Computed values

At the HSE level, the Be_Hf defect in monoclinic HfO₂ (P2₁/c) (charge -1, spin 1/2, about C1 symmetry, nucleus: Hf with 7 O at 2.03 to 2.24 Å, 2.24 Å from the atom with the most spin) (remark: this charge is never the stable one; the isotropic part lacks core polarization) shows a ¹⁷⁷Hf principal hyperfine coupling constant (smallest in magnitude) of -9.84 MHz, a hafnium-177 hyperfine interaction tensor eigenvalue with the middle absolute value of -9.94 MHz and a largest-magnitude principal value of the ¹⁷⁷Hf hyperfine tensor of -12.0 MHz.